Simulation summary

crystal & symmetry & system & theory & result \\
\hline
Ge3 O32 Rh1 Sb1 Sn11 & C2/m & - & r2SCAN & cell volume per atom 11.4 Å^3/atom \\
As1 B1 O3(011̄2) slab & P3̄ & - & r2SCAN+rVV10 & surface energy 0.19 J m⁻² \\
Ac3 Ir1 Mg1 & Imm2 & - & r2SCAN+rVV10 & cell volume per atom 33.4 Å^3/atom \\
Ge3 K2 Sr14 Te9(101̄) slab & P2 & - & r2SCAN+rVV10 & valence band maximum below the vacuum level 3.28 eV \\
As6 Ba2 O24 Zn7 & P3̄ & - & r2SCAN & magnetic moment per atom 0.00 Bohr magnetons per atom \\
Cu14 Mg1 O16(001) slab & P1̄ & - & r2SCAN+U+rVV10 & surface energy 0.40 J m⁻² \\
LaB3N4 & P-62c & - & HSE06 & computed electronic band gap 2.68 eV \\
Cr3 Nb4 Si2 V3 & P6̄m2 & - & r2SCAN & magnetic moment per atom 0.00 Bohr magnetons per atom \\
Ba1 Lu1 Se1 Sn2 Y1(001) slab & Pmmn & - & r2SCAN+rVV10 & surface energy 0.44 J m⁻² \\
La1 Pt3 Se4 & Pm3̄n & - & LDA & magnetic moment per atom 0.00 Bohr magnetons per atom \\
Al1 Mg1 O6 Si1 Y1 & Ibca & - & HSE06 & computed direct band gap 6.47 eV; computed electronic band gap Eg with SOC included 6.47 eV \\
Bi3B5O12 & Pnma & (001) surface & r2SCAN+rVV10 & electron affinity at the semilocal level 4.34 eV; VBM depth below vacuum (semi-local functional) 8.30 eV \\
Sr2NF & R-3m & - & r2SCAN & mass per unit volume 4.59 g/cm³; decomposition energy (negative if stable) -56 meV per atom; crystal binding energy relative to isolated atoms 4.39 eV/atom \\
As2 Ca2 In2 Mn1 Te2 & P6₃/mmc & - & HSE06 & computed direct band gap 1.13 eV; computed electronic band gap Eg with SOC included 1.06 eV \\
Ag1 Be2 Ga1 Te4 & I4̄ & H interstitial (Hᵢ) & r2SCAN, against HSE06's band edges & position of the defect's donor level below E_CBM 0.71 eV; acceptor level above the VBM 0.81 eV; depth of the deepest CTL from the closest band edge 0.71 eV; E_f(H_i⁺, EF = E_VBM) 1.22 eV \\
KNa2BiTe3 & P213 & (210) surface & r2SCAN & surface energy 0.29 J m⁻² \\
Au1 Co1 O2 & P6₃/mmc & - & r2SCAN & ΔEf -0.93 eV/atom \\
C1 F1 In1 N2 & Cmmm & - & r2SCAN & cell volume per atom 14.7 Å^3/atom \\
CsRh3PtGe3 & Cmmm & - & r2SCAN & mass per unit volume 8.29 g/cm³; decomposition energy (negative if stable) 31 meV per atom; crystal binding energy relative to isolated atoms 4.76 eV/atom; D(EF) 0.32 per eV per atom \\
Ga1 Ta1 Zn2 & I4/mmm & - & r2SCAN & cell volume per atom 15.5 Å^3/atom \\
C2 Ga1 Pb1 Zr4 & P6̄m2 & - & r2SCAN & K0 133 GPa \\
Al1 C2 Ta2 Zr1 & P6₃/mmc & - & r2SCAN & cell volume per atom 13.9 Å^3/atom \\
GaSb5 & Cm & no spin & r2SCAN+rVV10 & ΔEf -0.03 eV/atom \\
CaN2 & I4/mmm & - & r2SCAN & magnetic moment per atom 0.00 Bohr magnetons per atom \\
Ba3 O12 Sr1 Ti4 & I4mm & - & r2SCAN & mass per unit volume 5.77 g/cm³; decomposition energy (negative if stable) 6 meV per atom; crystal binding energy relative to isolated atoms 6.45 eV/atom \\
Hf1 S6 Sr2 Zr1 & P2₁/c & - & r2SCAN & mass per unit volume 4.50 g/cm³; decomposition energy (negative if stable) 6 meV per atom; crystal binding energy relative to isolated atoms 5.43 eV/atom \\
CaSc2O3F & Cmcm & - & PBEsol & ΔEf -3.39 eV/atom \\
Ba7 Nb2 O12(101̄0) slab & R32 & - & r2SCAN & surface energy 0.73 J m⁻² \\
Hg2 O3 Zn1 & Cmc2₁ & - & r2SCAN & mass per unit volume 9.26 g/cm³; decomposition energy (negative if stable) 115 meV per atom; crystal binding energy relative to isolated atoms 2.52 eV/atom \\
Fe7Co4Ga & P-1 & (12-1) surface & r2SCAN & surface energy 2.43 J m⁻² \\
K2NH2 & C2 & - & r2SCAN+rVV10 & K0 6 GPa \\
beta-sulfur trioxide & - & - & r2SCAN & magnetic moment per atom 0.00 Bohr magnetons per atom \\